TiRuIrGa (F-43m), electrons by HSE06+SOC → Seebeck coefficient α for a doping density of 1e+18/cm³ at 300 K -683 uV/K, Seebeck coefficient α for a doping density of 1e+19/cm³ at 300 K -485 uV/K, Seebeck coefficient α for a doping density of 1e+20/cm³ at 300 K -288 uV/K, Seebeck coefficient α for a doping density of 1e+21/cm³ at 300 K -102 uV/K
In1 Na1 O8 W2 (P2/c, #13), electrons by r²SCAN+SOC (remark: The electrons are so heavy that they may hop rather than move in bands, which the calculation assumes) → Seebeck coefficient α for a doping density of 1e+18/cm³ at 300 K -777 uV/K, Seebeck coefficient α for a doping density of 1e+19/cm³ at 300 K -578 uV/K, Seebeck coefficient α for a doping density of 1e+20/cm³ at 300 K -380 uV/K, Seebeck coefficient α for a doping density of 1e+21/cm³ at 300 K -179 uV/K
Cs2 I6 Pt1 (Fm-3m, #225), electrons by r²SCAN+SOC (remark: The undoped crystal's own electrons and holes change the coefficient by 10 μV/K or more up to 10¹⁸ per cm³ at 600 K and up to 10¹⁹ at 900 K, and the second set's often at heavier doping and lower temperature too. Those values hang on the gap, and on giving electrons and holes the same relaxation time. r2SCAN usually makes a gap too narrow. HSE06 gives these bands a gap of 1.04 eV) → Seebeck coefficient α for a doping density of 1e+18/cm³ at 300 K -465 uV/K, Seebeck coefficient α for a doping density of 1e+19/cm³ at 300 K -270 uV/K, Seebeck coefficient α for a doping density of 1e+20/cm³ at 300 K -105 uV/K, Seebeck coefficient α for a doping density of 1e+21/cm³ at 300 K -24 uV/K
TbAsO4 (I41/amd), electrons by r²SCAN+SOC → Seebeck coefficient α for a doping density of 1e+18/cm³ at 300 K -394 uV/K, Seebeck coefficient α for a doping density of 1e+19/cm³ at 300 K -204 uV/K, Seebeck coefficient α for a doping density of 1e+20/cm³ at 300 K -65 uV/K
ZnSiP (C2/m), electrons by HSE06+SOC → Seebeck coefficient α for a doping density of 1e+18/cm³ at 300 K -377 uV/K, Seebeck coefficient α for a doping density of 1e+19/cm³ at 300 K -185 uV/K, Seebeck coefficient α for a doping density of 1e+20/cm³ at 300 K -51 uV/K, Seebeck coefficient α for a doping density of 1e+21/cm³ at 300 K -45 uV/K
HgC12N6H8Br2 (P-1, #2), holes by r²SCAN+SOC (remark: The undoped crystal's own electrons and holes change the coefficient by 10 μV/K or more up to 10¹⁸ per cm³ at 900 K, and the second set's often at heavier doping and lower temperature too. Those values hang on the gap, and on giving electrons and holes the same relaxation time. r2SCAN usually makes a gap too narrow. HSE06 gives these bands a gap of 2.51 eV) → Seebeck coefficient α for a doping density of 1e+18/cm³ at 300 K 650 uV/K, Seebeck coefficient α for a doping density of 1e+19/cm³ at 300 K 452 uV/K, Seebeck coefficient α for a doping density of 1e+20/cm³ at 300 K 256 uV/K, Seebeck coefficient α for a doping density of 1e+21/cm³ at 300 K 82 uV/K
Ba2 O7 Sr1 Ti2 (I4/mmm, #139), electrons by HSE06+SOC → Seebeck coefficient α for a doping density of 1e+18/cm³ at 300 K -509 uV/K, Seebeck coefficient α for a doping density of 1e+19/cm³ at 300 K -312 uV/K, Seebeck coefficient α for a doping density of 1e+20/cm³ at 300 K -131 uV/K, Seebeck coefficient α for a doping density of 1e+21/cm³ at 300 K -26 uV/K
B2 Ca2 O5 (P21/c, #14), holes by r²SCAN+SOC → Seebeck coefficient α for a doping density of 1e+18/cm³ at 300 K 714 uV/K, Seebeck coefficient α for a doping density of 1e+19/cm³ at 300 K 516 uV/K, Seebeck coefficient α for a doping density of 1e+20/cm³ at 300 K 318 uV/K, Seebeck coefficient α for a doping density of 1e+21/cm³ at 300 K 120 uV/K